Computed values

DFT-PBEsol run on in-plane diffusion of B in the Σ3 (112)/[11̄0] symmetric tilt GB of BCC Mo (remark: the same calculation in r2SCAN missed its lab check) finished: energy of substitutional B relative to the lowest-energy B configuration there = 0.99 eV, energy of the B interstitial relative to the lowest-energy B configuration there = 0.00 eV